First-principles data

* Ba₈ScHf₃Ta₄O₂₄ [P4/mmm], point defect V_O⁰: r2SCAN meta-GGA change in net spin moment caused by a single vacancy 0.00 Bohr magnetons
* La₃Si₆N₁₁ [P4bm], point defect V_N⁰: r2SCAN meta-GGA change in net spin moment caused by a single vacancy 1 Bohr magnetons
* Ac₂Si₂S₇ [P-1], point defect V_Si⁰: r2SCAN meta-GGA change in net spin moment caused by a single vacancy 0.00 Bohr magnetons
* Ba₂NiIrO₆ [P3m1], point defect V_O⁰: r²SCAN+U change in net spin moment caused by a single vacancy 1.44 Bohr magnetons
* CoTaO4 [I41md], neutral O vacancy: r2SCAN meta-GGA change in net spin moment caused by a single vacancy 0.00 Bohr magnetons
* Y19Ir4In17 [P4/m], neutral In vacancy: r2SCAN meta-GGA change in net spin moment caused by a single vacancy -0.48 Bohr magnetons
* Ti₂SnO₆ [P4₂/mnm], point defect V_O⁰: r2SCAN meta-GGA change in net spin moment caused by a single vacancy 0.00 Bohr magnetons
* perovskite mercury titanate [R-3c], point defect V_O⁰: r2SCAN meta-GGA change in net spin moment caused by a single vacancy 0.00 Bohr magnetons
* CaCu₅V₂O₁₂ [C2], point defect Vac_O⁰: r2SCAN meta-GGA change in net spin moment caused by a single vacancy -1.92 Bohr magnetons
* Mg2Cd3TeS4 [I-4m2], neutral Cd vacancy: r²SCAN+rVV10 (remark: unsure) change in net spin moment caused by a single vacancy 0.00 Bohr magnetons
* CaPtAs [I4₁md], point defect V_Ca⁰: r2SCAN meta-GGA change in net spin moment caused by a single vacancy 0.00 Bohr magnetons
* Hg₂Cd₃SeS₄ [I-4m2], point defect V_S⁰: r²SCAN+rVV10 change in net spin moment caused by a single vacancy 0.00 Bohr magnetons
* Pb₂HfS₄ [Pbam], point defect V_S⁰: r²SCAN+rVV10 change in net spin moment caused by a single vacancy 0.00 Bohr magnetons
* K₂Au₃Te₃ [P-62m], point defect V_K⁰: r2SCAN meta-GGA change in net spin moment caused by a single vacancy 0.00 Bohr magnetons
* AgOsO₃ [R-3c], point defect V_O⁰: r2SCAN meta-GGA change in net spin moment caused by a single vacancy 0.00 Bohr magnetons
* B2 ScCd, point defect V_Sc⁰: r2SCAN meta-GGA change in net spin moment caused by a single vacancy 0.00 Bohr magnetons